{"formula": "polar orthorhombic (Pca21) Hf0.25Zr0.75O2 with Al on 12.5% of the cation sites and compensating vacancies on 3.12% of the O sites", "case": "cell and ions relaxed to zero stress, single Zr21Hf7Al4O62 SQS cell, single-domain state, 1 along the long axis, 3 along P measured from the fluorite phase", "xc": "r2SCAN+rVV10", "remark": "a more distorted form of the stress-free polar phase is lower", "elastic stiffness coefficient C33, clamped-ion contribution [GPa]": 433}